Compound & Symmetry & Case & Method & Remark & Result \\
\hline
SnGe5 & P3m1 & - & MS-B86bl & - & density of states within about 0.2 eV of the Fermi energy 0.044 states/eV per atom \\
AgCuAl$_{2}$ & Cmme & on the lattice of IrCuAl2 & PBEsol & - & electron-phonon mass enhancement parameter λ 0.450; conduction-electron mean free path at 300 K 10.55 nm \\
SnC & P42/mnm & +1% uniaxial strain along [001], other dimensions held & rMGGAC & doubtful: the run may have ended in a false, metastable or unconverged electronic or spin state & calculated minimum vertical band gap 1.504 eV \\
Ga$_{3}$B$_{2}$As$_{5}$ & R3m & - & PET-OMat-S (machine-learned potential) & - & ΔH$_{f}$ -0.01 eV atom⁻¹ \\
Zr$_{4}$IrGa & I422 & - & PBEsol & - & average volume per atom 19.4 A^3/atom \\
dihafnium silicide & I4/mcm & -2% uniaxial strain along [110] & r2SCAN & without LO-TO splitting & top zone-centre optical mode 362 cm-1 \\
CaMgRb$_{2}$I$_{6}$ & Pm & - & rVV10 & - & lowest ω$_{opt}$(Γ) (< 0 if imaginary) 24.09 cm-1 \\
2H-vanadium diselenide & - & - & BEEF-vdW & - & lowest ω$_{opt}$(Γ) (< 0 if imaginary) 19.81 cm-1 \\